When MoMgS$_{4}$ (P2/c) is calculated with DFT (r2SCAN), the density is 3.378 g/cm³, the mean nearest-neighbour (NN) spacing is 2.318 angstrom, the lattice parameter a is 5.662 angstrom, the b-axis lattice constant is 7.219 angstrom, the length of lattice vector c is 5.977 angstrom and the β (conventional cell) is 90.02 °.
We ran DFT (r2SCAN) on Sn$_{2}$InPd$_{4}$Sb (I4/mmm) and found that its density is 9.040 g/cm³, its mean nearest-neighbour (NN) spacing is 2.731 angstrom, its lattice parameter a is 5.482 angstrom, its length of lattice vector c is 11.00 angstrom and its ⟨d⟩ from the Pd site to its 6 NNs is 2.744 angstrom.
When AgIn$_{2}$Au$_{6}$ (C2/m) is calculated with DFT (r2SCAN), the density is 15.13 g/cm³, the mean nearest-neighbour (NN) spacing is 2.860 angstrom, the lattice parameter a is 5.111 angstrom, the b-axis lattice constant is 14.99 angstrom, the length of lattice vector c is 4.989 angstrom and the β (conventional cell) is 119.3 °.
We ran DFT (PBEsol) on InBiTeSe (R3m) and found that its density is 7.413 g/cm³, its mean nearest-neighbour (NN) spacing is 3.033 angstrom, its lattice parameter a is 4.362 angstrom, its length of lattice vector c is 21.63 angstrom and its ⟨d⟩ from the Bi site to its 6 NNs is 3.069 angstrom.
When Ga$_{2}$Ti$_{6}$C (Fm-3m) is calculated with DFT (PBEsol), the density is 5.464 g/cm³, the mean nearest-neighbour (NN) spacing is 2.249 angstrom, the lattice parameter a is 8.109 angstrom and the average distance from the Ti site to its first coordination shell is 2.073 angstrom.
When La2Ag2ZnCd (P-3m1) is calculated with DFT (r2SCAN), the density is 7.570 g/cm³, the mean nearest-neighbour (NN) spacing is 2.971 angstrom, the lattice parameter a is 4.847 angstrom, the length of lattice vector c is 14.47 angstrom and the ⟨d⟩ from the Ag site to its 3 NNs is 2.799 angstrom.
We ran DFT (PBEsol) on HgCu7 (Fm-3m) and found that its density is 10.67 g/cm³, its mean nearest-neighbour (NN) spacing is 2.609 angstrom, its lattice parameter a is 7.379 angstrom and its ⟨d⟩ from the Hg site to its 12 NNs is 2.609 angstrom.
When ordered Ta$_{2.5}$Nb$_{0.5}$CAs (Amm2) is calculated with DFT (r2SCAN), the density is 13.21 g/cm³, the mean nearest-neighbour (NN) spacing is 2.262 angstrom, the lattice parameter a is 8.161 angstrom, the b-axis lattice constant is 3.340 angstrom, the length of lattice vector c is 10.80 angstrom and the ⟨d⟩ from the Ta site to its 2 NNs is 2.204 angstrom.
We ran HSE06+D3 on C$_{4}$H$_{5}$Cl$_{3}$O$_{3}$ (P-1) (at 6 gigapascals) and found that its density is 2.317 g/cm³, its mean nearest-neighbour (NN) spacing is 1.265 angstrom and its average distance from the Cl site to its first coordination shell is 1.743 angstrom.
When NbZr$_{3}$Se$_{8}$ (P-6m2) is calculated with r2SCAN+D3(BJ), the density is 5.692 g/cm³, the mean nearest-neighbour (NN) spacing is 2.679 angstrom, the lattice parameter a is 3.634 angstrom, the length of lattice vector c is 25.47 angstrom and the ⟨d⟩ from the Zr site to its 6 NNs is 2.693 angstrom.
We ran DFT (PBEsol) on IrNi3Ru6Al2 (P3m1) and found that its density is 11.03 g/cm³, its mean nearest-neighbour (NN) spacing is 2.455 angstrom, its lattice parameter a is 4.174 angstrom, its length of lattice vector c is 10.27 angstrom and its average distance from the Ru site to its first coordination shell is 2.723 angstrom.
When BePb$_{5}$S$_{3}$Se$_{3}$ (P3m1) is calculated with DFT (r2SCAN), the density is 5.977 g/cm³, the mean nearest-neighbour (NN) spacing is 2.632 angstrom, the lattice parameter a is 3.957 angstrom, the length of lattice vector c is 28.23 angstrom and the ⟨d⟩ from the Pb site to its 4 NNs is 2.953 angstrom.
We ran DFT (r2SCAN) on VTa$_{3}$C$_{4}$ (Pm-3m) (-0.8% uniaxial deformation along [001]) and found that its density is 12.48 g/cm³, its mean nearest-neighbour (NN) spacing is 2.187 angstrom, its shortest bond length from V to its first coordination sphere is 2.187 angstrom, its largest V–ligand distance in the first coordination shell is 2.209 angstrom and its strain averaged over the two transverse directions is 0.182 %.
We ran DFT (r2SCAN) on ZnAuZr$_{6}$ (Pm-3) and found that its density is 8.089 g/cm³, its mean nearest-neighbour (NN) spacing is 2.823 angstrom, its lattice parameter a is 5.498 angstrom and its ⟨d⟩ from the Au site to its 12 NNs is 3.072 angstrom.
We ran DFT (r2SCAN) on PdCo$_{2}$La$_{6}$ (P-31c) and found that its density is 5.917 g/cm³, its mean nearest-neighbour (NN) spacing is 2.776 angstrom, its lattice parameter a is 7.133 angstrom and its length of lattice vector c is 13.47 angstrom.
We ran DFT (r2SCAN) on VTaTi$_{2}$Ge$_{2}$ (Immm) and found that its density is 8.241 g/cm³, its mean nearest-neighbour (NN) spacing is 2.618 angstrom, its lattice parameter a is 3.492 angstrom, its b-axis lattice constant is 3.872 angstrom, its length of lattice vector c is 14.09 angstrom and its ⟨d⟩ from the Ti site to its 5 NNs is 2.650 angstrom.